DFT results

Task: estimate the DFT-HSE06 result for CaFe2BiO6 (calcium iron bismuth oxide) [R3, no. 146].
Answer: largest local magnetic moment (spin contribution) 3.938 μB

Q: What does DFT-r2SCAN give for Rb4NiO4 (rubidium nickel oxide) [C2/m, no. 12]?
A: The largest local magnetic moment (spin contribution) is 1.028 μB.

Q: What does PBEsol+SOC give for Ba3MnGe2O8 [P-3m1, no. 164]?
A: The largest local magnetic moment (spin contribution) is 4.429 μB and the maximum absolute m_orb over all atomic sites is 0.000 μB.

Q: What does DFT (LDA) give for Cr3Mn3O8 (chromium manganese oxide) [C2/m, no. 12] (remark: not the ground state; doubtful: the moment doesn't fit the electron count, so bands are partly filled on this k-mesh)?
A: The largest local magnetic moment (spin contribution) is 4.249 μB.

Q: What does GAM give for β-FeB4O7?
A: The largest local magnetic moment (spin contribution) is 3.623 μB.

Task: estimate the DFT-HSE06 result for a Re-on-Ti substitution (ReTi) in LiNbO3-type zinc metatitanate [R3c, no. 161] (1 in 8) (remark: doubtful: differences from other cells or methods may come from unequal k-meshes, smearings or other settings).
Answer: largest local magnetic moment (spin contribution) 1.715 μB

Q: What does DFT-PBEsol give for Zn3CoF8 [C2/m]?
A: The largest local magnetic moment (spin contribution) is 2.549 μB.

Q: What does HISS give for an In-on-Sn substitution (In_{Sn}) (site 2 of 4) in VSn4S3Se7 [P3m1, no. 156] (1 in 12)?
A: The largest local magnetic moment (spin contribution) is 1.947 μB.

Task: estimate the mTASK result for a nanosheet of MnS2O6F2 (manganese(II) fluorosulfate) [P-3, no. 147] (2 layers).
Answer: largest local magnetic moment (spin contribution) 4.731 μB

Q: What does DFT-HSE06 give for a (0 0 1)-oriented surface of CoTeO3 (cobalt tellurite) [Pnma, no. 62] (7.9 Å film) (remark: not the ground state)?
A: The largest local magnetic moment (spin contribution) is 2.692 μB.

Task: estimate the r²SCAN+rVV10 result for orthorhombic bismuth manganite(0 0 1) surface (10.8 Å film).
Answer: largest local magnetic moment (spin contribution) 3.465 μB

Task: estimate the HISS result for the (11-20) surface of hexagonal Gd2O3 [P-3m1] (3.7 Å film).
Answer: largest local magnetic moment (spin contribution) 6.878 μB

Q: What does DFT-PBEsol give for MgMnBi2S4Cl2 [C2/m] (remark: not the ground state)?
A: The largest local magnetic moment (spin contribution) is 4.195 μB.

Q: What does optPBE-vdW give for CsNiBr3 (cesium nickel bromide) [P6_3/mmc, no. 194]?
A: The largest local magnetic moment (spin contribution) is 1.378 μB.

Task: estimate the r²SCAN+rVV10 result for N substituting for O (3-fold site) in H2PbAlO2F3 [P-1] (1 in 8) (remark: doubtful: the result may have an error that comes from the set-up or the analysis).
Answer: largest local magnetic moment (spin contribution) 0.270 μB

Task: estimate the DFT-HSE06 result for the (11-20) surface of RbLiRhF6 [P312] (10.5 Å film).
Answer: largest local magnetic moment (spin contribution) 0.582 μB

Task: estimate the DFT-r2SCAN result for the (010) surface of Ca2ScOsO6 [P21/c] (8.4 Å film) (remark: not the ground state).
Answer: largest local magnetic moment (spin contribution) 1.588 μB

Task: estimate the HISS result for V2TiMoS8 [Pmm2].
Answer: largest local magnetic moment (spin contribution) 1.358 μB

Task: estimate the DFT-r2SCAN result for neutral antisite In on the Ba sublattice (InBa) (site 2 of 2) in Ba3In2WO9 (barium indium tungsten oxide) [P-3m1, no. 164] (45-atom cell) (remark: doubtful).
Answer: largest local magnetic moment (spin contribution) 0.199 μB

Q: What does rVV10 give for a nanosheet of CoFCl [P2_1/m, no. 11] (2 layers)?
A: The largest local magnetic moment (spin contribution) is 2.553 μB.

Q: What does DFT-HSE06 give for a Sb-on-Zn substitution (SbZn) (site 1 of 2) in ordered Cd0.25Zn0.75Se [P-4m2, no. 115] (4.17% Sb)?
A: The largest local magnetic moment (spin contribution) is 0.015 μB.

Task: estimate the DFT-r2SCAN result for intermetallic MgGdAg(10-10) surface [P-62m, no. 189] (13.2 Å film) (remark: not the ground state; doubtful: the result may have an error that comes from the set-up or the analysis).
Answer: largest local magnetic moment (spin contribution) 7.547 μB

Q: What does DFT-PBEsol give for a (11-20)-oriented surface of CrN2 (chromium dinitride) [P-6m2, no. 187] (9.4 Å film)?
A: The largest local magnetic moment (spin contribution) is 1.790 μB.

Task: estimate the r²SCAN+D3(BJ)-ATM result for HfTi2VO8 (hafnium titanium vanadium oxide) [Cm, no. 8].
Answer: largest local magnetic moment (spin contribution) 0.799 μB